First-principles data

formula; symmetry; case; theory; result; measured
GaSbTe; Pnma, orthorhombic; -; r2SCAN; "density 5.33 g/cm³; energy above competing phases 123 meV/atom; cohesive energy 2.73 eV/atom"; -
NiBi2O4; P42/mbc, tetragonal; -; r2SCAN; "density 8.15 g/cm³; energy above competing phases 34 meV/atom; cohesive energy 4.16 eV/atom"; -
RhAl16Ga7In8O48; P2, monoclinic; -; HSE06; theoretical band gap 3.0 eV; -
CoMnSc(103) slab; Imma, orthorhombic; -; r2SCAN; surface energy 1.8 J/m²; -
CuNiSb2; Pmma, orthorhombic; -; r2SCAN; magnetic moment 0.0 μB per atom; -
Cr2GeO6(110) slab; P42/mnm, tetragonal; -; r2SCAN; work function 6.5 eV; -
MnB2; Pnma, orthorhombic; -; r2SCAN; "density 5.69 g/cm³; energy above competing phases 179 meV/atom; cohesive energy 5.36 eV/atom; states at Fermi level 0.13 per eV per atom"; MnB2 (P6/mmm): density = 5.344 g/cm³ (X-ray)
TcTeS; F-43m, cubic; -; r2SCAN+rVV10; volume 21 Å³ per atom; -
Fe2VO4(AsO4); Pmmn; -; r2SCAN+U; "shear modulus 57 GPa; Young's modulus 142 GPa"; -
LiLa7Ni8O32; P1, triclinic; -; r2SCAN+U; bulk modulus 91 GPa; -
HfMgO3; R3c, rhombohedral; -; PBE0; "theoretical least direct gap 7.66 eV; theoretical band gap with spin-orbit coupling 7.62 eV; density 7.32 g/cm³; energy above competing phases 30 meV/atom"; -
RuHg6Ag16NaSi8O32; C2, monoclinic; -; r2SCAN; energy to sulfide it with H2S -5.77 eV per H₂S; -
FeSc; Pm-3m, cubic; -; r2SCAN; magnetic moment 0.7 μB per atom; -
Pd5PtSnSi2; P212121; (230) surface; RPBE; adsorption energy of CO by RPBE -1.06 eV; -
W2InCuO8; C2/c, monoclinic; -; HSE06; formation energy -1.8 eV per atom; -
TcGa7ZnAg7Te4S12; P1, triclinic; -; r2SCAN; volume 24 Å³ per atom; -
Cu2CdSiS4; Pc; -; r2SCAN+rVV10; "density 4.34 g/cm³; energy above competing phases 13 meV/atom; cohesive energy 3.96 eV/atom"; Cu2CdSiS4 (low-temperature, orthorhombic, Pmn21): density = 4.2621 g/cm³ (X-ray density)
Co9LaGe4(110) slab; I4/mcm, tetragonal; -; r2SCAN; surface energy 1.8 J/m²; -
Al3InSb4; Pmn21, orthorhombic; -; an optimally tuned hybrid with spin-orbit coupling; theoretical band gap 1.2 eV; -
Sc10MgZr5Ru10Ag9; I4; -; r2SCAN; formation energy -0.5 eV per atom; -
GaTi10Sb6(10-10) slab; P-31m, trigonal; -; r2SCAN; surface energy 1.2 J/m²; -
Ca3Mn2C5N10; C2/m, monoclinic; -; HSE06; theoretical band gap 4.1 eV; -
X1-Lu2SiO5; -; -; Slack's formula on r2SCAN+rVV10's elastic constants; lattice thermal conductivity at 300 K by Slack's formula 2.0 W/(m K); Lu2SiO5 (monoclinic C, C2/c): thermal conductivity = 5.3 W/(m K) (single crystal)
PbW2O8; P213; -; r2SCAN; volume 18 Å³ per atom; -
Ni3Ga3Ge4; Im-3m; (111) surface, no spin; r2SCAN; work function 4.5 eV; -
Rh3SbTe2; Cmcm, orthorhombic; -; r2SCAN+rVV10; volume 19 Å³ per atom; -
Ni4YSi(041) slab; Cmmm, orthorhombic; no spin; r2SCAN; work function 3.9 eV; -
Ni5Ta; F-43m, cubic; -; r2SCAN; volume 12 Å³ per atom; -
ZnHgGeS4(101) slab; I-4, tetragonal; -; HSE06, as a correction to r2SCAN+rVV10; "ionisation energy by HSE06 at the most stable face 7.04 eV; electron affinity by HSE06 4.12 eV"; -
MgCs2Cl4; Pnma, orthorhombic; -; r2SCAN+rVV10; magnetic moment 0.0 μB per atom; -
ZrLu2CaS6; C2/m, monoclinic; -; r2SCAN; electronic permittivity by r2SCAN 5.69; -
Al3GaO6; R3, rhombohedral; -; G0W0@r2SCAN (with r2SCAN's spin-orbit coupling added); "theoretical least direct gap by G0W0 with spin-orbit coupling 8.21 eV; theoretical excess of the least direct gap over the band gap by G0W0 with spin-orbit coupling 0.09 eV"; -